First-principles data

PBEsol run on InGaBi2 (P-4m2) finished: energy of formation = 0.02 eV per atom
PET-MAD-S 1.6 (machine-learned potential) run on monoclinic PdTiMoS6 (Cm, No. 8), ultrathin sheet, 1L (remark: doubtful: it includes the strain energy of another functional's geometry) finished: energy of formation = -0.82 eV per atom
PBE+D3 run on monoclinic ordered BiSbS1.5Te0.5Se (Pm, No. 6) finished: energy of formation = -0.27 eV per atom
r2SCAN run on CdAgAsO4 (Cmcm) (remark: doubtful: it includes the strain energy of another functional's geometry) finished: energy of formation = -1.19 eV per atom
WC run on tetragonal Cu6HfFeSb4 (I4mm, No. 107) (remark: doubtful: it includes the strain energy of another functional's geometry) finished: energy of formation = 0.11 eV per atom
PBEsol run on tetragonal CdIn2S4 (I-4, No. 82) finished: energy of formation = -0.59 eV per atom
LDA run on monoclinic Sb6Se2Te7 (C2/m, No. 12), ultrathin sheet, 1L (remark: doubtful: it includes the strain energy of another functional's geometry) finished: energy of formation = -0.07 eV per atom
SevenNet-0 (machine-learned potential) run on monoclinic ordered Mg0.5Zn0.25Cd0.25SnO3 (Pm, No. 6) finished: energy of formation = -1.76 eV per atom
r2SCAN run on monoclinic Os4Cd3Si3 (C2/m, No. 12) finished: energy of formation = 0.08 eV per atom
PBEsol run on orthorhombic ordered AlAs0.125P0.125Sb0.75 (Amm2, No. 38) finished: energy of formation = -0.19 eV per atom
PBEsol run on cubic BeCoNiGe (F-43m, No. 216) finished: energy of formation = -0.33 eV per atom
PBEsol run on tetragonal InVO4 (I4_1/a, No. 88) finished: energy of formation = -2.08 eV per atom
r2SCAN run on Ca3WO6 (P21/c) finished: energy of formation = -3.08 eV per atom [measured: formation enthalpy = -2930.5 kJ/mol (298 K)]
PBE run on orthorhombic ordered PtGe0.5Si0.5 (Pmn2_1, No. 31) (remark: doubtful: it includes the strain energy of another functional's geometry) finished: energy of formation = -0.56 eV per atom
LDA run on ScNbCo2Sb2 (R3m) finished: energy of formation = -0.70 eV per atom
PET-OMat-S (machine-learned potential) run on orthorhombic MnFe2Co (Imm2, No. 44) finished: energy of formation = 0.04 eV per atom
PBEsol run on orthorhombic ordered In0.25Ga0.25Al0.5As0.5Sb0.5 (Fmm2, No. 42) finished: energy of formation = -0.19 eV per atom
PET-MAD-S 1.6 (machine-learned potential) run on cubic YScF6 (Fm-3m, No. 225) finished: energy of formation = -4.35 eV per atom
r2SCAN run on Y3InN4 (Pm-3m) finished: energy of formation = -1.48 eV per atom
r2SCAN run on tetragonal WPt (P4/mmm, No. 123) (remark: doubtful: it includes the strain energy of another functional's geometry) finished: energy of formation = -0.16 eV per atom
r2SCAN+D3(BJ) run on Al4AsP3 (P-43m) (remark: doubtful: it includes the strain energy of another functional's geometry) finished: energy of formation = -0.70 eV per atom
PBEsol run on ordered InSbTe2.5Se0.5, ultrathin sheet finished: energy of formation = -0.18 eV per atom
PBE run on orthorhombic ordered In0.25Ga0.75P0.25As0.5Sb0.25 (Pmm2, No. 25) (remark: doubtful: it includes the strain energy of another functional's geometry) finished: energy of formation = -0.26 eV per atom
PBE run on orthorhombic MoGeSi (Pmn2_1, No. 31) finished: energy of formation = -0.30 eV per atom
PET-OMat-S (machine-learned potential) run on tetragonal ordered Sc0.5In0.5N (P4/mmm, No. 123) finished: energy of formation = -0.79 eV per atom
PW91 run on orthorhombic ordered Hf0.5Ti0.5Si (Pmn2_1, No. 31) (remark: doubtful: it includes the strain energy of another functional's geometry) finished: energy of formation = -0.76 eV per atom
r2SCAN+rVV10 run on hexagonal ScCd3 (P6_3/mmc, No. 194) (remark: doubtful: it includes the strain energy of another functional's geometry) finished: energy of formation = -0.26 eV per atom
LDA run on monoclinic Sn3SSe5 (Cm, No. 8), ultrathin sheet, 1L (remark: doubtful: it includes the strain energy of another functional's geometry) finished: energy of formation = -0.32 eV per atom
rev-vdW-DF2 run on YHf2B6 (R-3m) finished: energy of formation = -0.90 eV per atom
PBE+D3(BJ) run on monoclinic MoReS2Te2 (Cm, No. 8), ultrathin sheet, 1L finished: energy of formation = -0.23 eV per atom
LDA run on trigonal ordered Sn0.75Si0.25C (P3m1, No. 156) (remark: doubtful: it includes the strain energy of another functional's geometry) finished: energy of formation = 0.79 eV per atom
optB88-vdW run on rhombohedral Ti2Te2P (R-3m, No. 166), ultrathin sheet, 1L finished: energy of formation = -0.89 eV per atom